DFT results

* D019 Co3Pt (P63/mmc), dilute Si solute: r2SCAN (remark: it replaces Co) dissolution energy at saturation 0.74 eV, volume change 1.0 Å³ per solute atom
* Cr2B (Fddd), dilute Mn solute: r2SCAN (remark: it replaces Cr) dissolution energy at saturation 0.04 eV, volume change 0.9 Å³ per solute atom, impurity magnetic moment 2.1 μB
* HfAl4C4 (No. 164), dilute Ir impurity: r2SCAN (remark: it replaces C) dissolution energy at saturation 2.74 eV, volume change 10.3 Å³ per solute atom
* fluorite-type NiSi2, dilute V impurity: r2SCAN (remark: it replaces Si) dissolution energy at saturation 1.02 eV, volume change 0.9 Å³ per solute atom, impurity magnetic moment 1.6 μB
* Mo3Al8 (No. 12), dilute Mn impurity: r2SCAN (remark: it replaces Mo) dissolution energy at saturation 0.38 eV, volume change -2.4 Å³ per solute atom, impurity magnetic moment 2.5 μB
* C49 TiSi2 (No. 63), dilute La impurity: r2SCAN (remark: it replaces Ti) dissolution energy at saturation 3.86 eV, volume change 24.4 Å³ per solute atom
* Mn2CoAl (No. 216), dilute S impurity: r2SCAN (remark: it replaces Al) dissolution energy at saturation 3.06 eV, volume change -1.4 Å³ per solute atom, impurity magnetic moment 0.2 μB
* WCoP (Pnma), dilute Mn solute: r2SCAN (remark: it replaces W) dissolution energy at saturation 0.14 eV, volume change -0.8 Å³ per solute atom, impurity magnetic moment 3.5 μB
* CoNiSi4 (No. 123), dilute Ga impurity: r2SCAN (remark: it replaces Si) dissolution energy at saturation 0.28 eV, volume change 3.1 Å³ per solute atom
* rock salt ZrN (No. 225), dilute Zn impurity: r2SCAN (remark: it replaces Zr) dissolution energy at saturation 1.01 eV, volume change -2.5 Å³ per solute atom
* Cu2ZnGeTe4 (I-42m), dilute La solute: r²SCAN+rVV10 (remark: it replaces Ge) dissolution energy at saturation 2.15 eV, volume change 13.8 Å³ per solute atom
* NiAs-type RhTe, dilute Cu impurity: r2SCAN (remark: it replaces Te) dissolution energy at saturation 0.36 eV, volume change -12.0 Å³ per solute atom